Simulation summary

Ti2PSb (P63/mmc) ([11-20] axis strained uniaxially by -2%) was studied in optB88-vdW, where its volume equals 18.3 Å³ per atom.
MgCoFe2B (magnesium cobalt iron boride) (P4/mmm) was studied in PET-OMat-S (machine-learned potential), where its formation energy equals -0.01 eV per atom.
Within GGA-PBEsol, Pd2Sn3Pb (Pn-3m) is found to have a bulk modulus of 86 GPa.
Within r²SCAN, RbCuInF6 (rubidium copper indium fluoride) (P-31m) is found to have a net magnetic moment of 0.13 μB per atom.
PdCo3 intermetallic (P-6m2) was studied in MS2, where its calculated band gap equals 0.00 eV.
orthorhombic CHN was studied in HSE06+D3 (remark: doubtful: two programs disagree under rVV10), where its lattice constant a equals 3.899 Å and its lattice constant b equals 4.967 Å.
Within optB88-vdW, Sc2PSb (P63/mmc) is found to have a formation energy of -1.28 eV per atom.
Within r²SCAN, CoRuNiSi6 (cobalt ruthenium nickel silicide) (P3m1) is found to have a density of 5.335 g/cm³, a mean distance to the nearest neighbour of 2.314 Å, a lattice constant a of 3.819 Å, a lattice constant c of 9.541 Å and a mean distance from the Ru site to its 8 nearest neighbours of 2.422 Å.
Ba2GaAgO4 (barium gallium silver oxide) (P4/mmm) was studied in GGA-PBEsol, where its formation energy equals -2.05 eV per atom.
CaPt2AlSn intermetallic (P4/nmm) was studied in r²SCAN, where its density of states within about 0.2 eV of the Fermi level equals 0.544 states/eV per atom, its elastic constant C11 equals 112.7 GPa, its elastic constant C12 equals 79.24 GPa, its elastic constant C13 equals 107.7 GPa, its elastic constant C33 equals 161.8 GPa and its elastic constant C44 equals 35.07 GPa.
Within BEEF-vdW, Sc3IrRhPb (I4/mmm) (I4/mmm order with 80% unlike pairs) (remark: doubtful: it includes the strain energy of another functional's geometry) is found to have an energy relative to the I4/mmm order with 100% unlike pairs of 2.036 meV/atom.
CoNi3Ag4 intermetallic (R3m) was studied in GGA-PBEsol, where its density of states within about 0.2 eV of the Fermi level equals 1.080 states/eV per atom, its spin polarisation near the Fermi level equals -64.02 % and its largest spin moment on one atom equals 1.793 μB.
Within HSE06, MgSbF5 (P-1) (using the MgAuF5 cell parameters) is found to have a calculated band gap of 3.11 eV.
InSiO (R-3m) was studied in RPA@r²SCAN (remark: doubtful: it includes the strain energy of another functional's geometry), where its formation energy equals -0.74 eV per atom.
Pd2Co3Pt2Ni intermetallic (I-4m2) (biaxially strained by -0.75% in the (100) plane) was studied in GGA-PBEsol, where its spin polarisation near the Fermi level equals -64.60 %, its largest spin moment on one atom equals 1.907 μB, its energy relative to the unstrained cell equals 1.370 meV/atom and its mean in-plane stress, positive in tension equals -2.344 GPa.
Cr4Fe2AlGa intermetallic (Pmmn) (biaxially strained by -2% in the (010) plane) was studied in PET-OMAD-S (machine-learned potential), where its volume equals 11.0 Å³ per atom.
Within GGA-PBEsol, GaAl3BP5 (R3m) is found to have a hole mass (harmonic mean over directions) of 0.299 m_e.
KCuH3 (potassium copper hydride) (I4/mmm) was studied in WC, where its formation energy equals -0.05 eV per atom.
LaZrPt2Ge2 (lanthanum zirconium platinum germanide) (P-3m1) (using the LaZrNi2Ge2 cell parameters) was studied in r²SCAN, where its density of states within about 0.2 eV of the Fermi level equals 0.424 states/eV per atom.
PbCd2Te3 (lead cadmium telluride) (P3m1) was studied in r²SCAN, where its volume equals 39.0 Å³ per atom.
Ba3PbO4 (barium lead oxide) (Amm2) was studied in SevenNet-0 (machine-learned potential), where its formation energy equals -2.24 eV per atom.
Ca3CrO6 (calcium chromium oxide) (R3) was studied in GGA-PBEsol, where its formation energy equals -2.52 eV per atom.
Within rev-vdW-DF2, V2SiGe (Pmmm) is found to have a volume of 13.8 Å³ per atom.
Mg2Ta2O7 (magnesium tantalum oxide) (Fd-3m) was studied in HSE06, where its calculated band gap equals 4.52 eV.